DFT results

monoclinic Y₂W₄Zn₃C₃ (space group C2/c) | r²SCAN | plasma frequency: 2.35 eV | rms Fermi velocity: 2.59 ×10⁵ m/s | resistivity times mean free path: 25.2 ×10⁻¹⁶ Ω m² | lowest plasma frequency: 1.89 eV | highest plasma frequency: 2.61 eV | resistivity times mean free path along best axis: 20.3 ×10⁻¹⁶ Ω m²
orthorhombic MgPdAl (space group Pbcm) | r²SCAN | plasma frequency: 4.96 eV | rms Fermi velocity: 7.95 ×10⁵ m/s | resistivity times mean free path: 17.0 ×10⁻¹⁶ Ω m² | lowest plasma frequency: 3.77 eV | highest plasma frequency: 5.52 eV | resistivity times mean free path along best axis: 13.2 ×10⁻¹⁶ Ω m²
orthorhombic SrNi₆Cu₆ (space group Immm) | r²SCAN | plasma frequency: 3.65 eV | rms Fermi velocity: 3.22 ×10⁵ m/s | resistivity times mean free path: 12.8 ×10⁻¹⁶ Ω m² | lowest plasma frequency: 2.83 eV | highest plasma frequency: 4.10 eV | resistivity times mean free path along best axis: 10.2 ×10⁻¹⁶ Ω m²
tetragonal HfTaC₂ (space group P4/mmm) | r²SCAN | plasma frequency: 6.62 eV | rms Fermi velocity: 8.73 ×10⁵ m/s | resistivity times mean free path: 10.0 ×10⁻¹⁶ Ω m² | lowest plasma frequency: 6.44 eV | highest plasma frequency: 6.97 eV | resistivity times mean free path along best axis: 9.16 ×10⁻¹⁶ Ω m²